Computed values

* Pd3Pt4 in Immm, neutral V(Pd) (next to 6 Pd and 6 Pt), 35-atom cell: r²SCAN density of states within about 0.4 eV of the Fermi level 1.518 states/eV per atom
* PtNbSi in Pnma, Co(Pt), 12.5% Co: AM05 density of states within about 0.4 eV of the Fermi level 0.574 states/eV per atom
* AlCuAg2Sc4 in R-3m, neutral Cu(Al), 32-atom cell: WC density of states within about 0.4 eV of the Fermi level 0.930 states/eV per atom
* PdSc3O in Cmcm, S(O), 1 in 6: r2SCAN+rVV10 density of states within about 0.4 eV of the Fermi level 0.765 states/eV per atom
* CoMoP in Pnma, neutral V(Co), 24-atom cell: GGA-PBEsol density of states within about 0.4 eV of the Fermi level 0.756 states/eV per atom
* CdBiSb in P1, neutral Cd vacancy (site 2 of 2), 36-atom cell: GGA-PBEsol density of states within about 0.4 eV of the Fermi level 0.429 states/eV per atom
* Ag2PdMg4 in R-3m, Hg(Ag), 1 in 8: mBEEF density of states within about 0.4 eV of the Fermi level 0.309 states/eV per atom
* Ti2ZnN in P63/mmc, Ni substituting for Zn, 1 in 8: HSE density of states within about 0.4 eV of the Fermi level 0.365 states/eV per atom
* Pt2Cu5Ge in Pbam, neutral Ge vacancy, 32-atom cell: r²SCAN density of states within about 0.4 eV of the Fermi level 0.291 states/eV per atom
* Ni3Mn2Ge in R-3m, Sb(Ge), 1 in 4: rVV10 density of states within about 0.4 eV of the Fermi level 0.713 states/eV per atom, spin polarisation near the Fermi level -27.64 %, net spin moment of the cell 33.38 μB, largest spin moment on one atom 3.548 μB
* CuInGe2O6 in R3: SOGGA density of states within about 0.4 eV of the Fermi level 0.668 states/eV per atom
* FeGe2 in I4/mcm, Al substituting for Fe, 1 in 8: HISS density of states within about 0.4 eV of the Fermi level 0.271 states/eV per atom, spin polarisation near the Fermi level 16.61 %, net spin moment of the cell 15.16 μB, largest spin moment on one atom 3.109 μB
* PdYMg2 in Cmcm, Pt(Pd), 1 in 6: r2SCAN+SOC density of states within about 0.4 eV of the Fermi level 0.527 states/eV per atom
* PdPt3Ca2Ge4 in P-4m2, neutral V(Ge) (site 1 of 3), 30-atom cell: GGA-PBEsol (remark: doubtful: it relaxed to a cell whose proportions differ from the given one's by over 8%) density of states within about 0.4 eV of the Fermi level 0.514 states/eV per atom
* AuRh2La2 in Cmmm, neutral V(Au), 25-atom cell: r²SCAN density of states within about 0.4 eV of the Fermi level 0.586 states/eV per atom
* PdTiGe in P-62m, Ag(Ge) (next to 6 Pd and 3 Ti), 1 in 9: MS2 (remark: doubtful: the average over energy may be far from the value at the Fermi level itself, and can even change the other way) density of states within about 0.4 eV of the Fermi level 0.640 states/eV per atom